DFT results

| Formula | Space group | Case | Theory | Result |
|---|---|---|---|---|
| BaSr2Ca3 | P4/mmm, no. 123 | Y_{Sr}, 1 in 8 | hybrid DFT (HSE06) | density of states within about 0.4 eV of the Fermi energy 1.246 states/eV per atom |
| ScZnSn | Pnma | - | r2SCAN+SOC | density of states within about 0.4 eV of the Fermi energy 0.498 states/eV per atom |
| WRh2Co | Ama2, no. 40 | neutral Co_{W}, 32-atom cell | DFT (r2SCAN) | density of states within about 0.4 eV of the Fermi energy 0.589 states/eV per atom; spin polarization ratio near the Fermi energy -14.83 %; maximum atom-resolved spin moment 2.271 Bohr magnetons |
| NbPdSi | Pnma | Pb substituting for Nb, 25% Pb | r2SCAN-L | density of states within about 0.4 eV of the Fermi energy 0.545 states/eV per atom |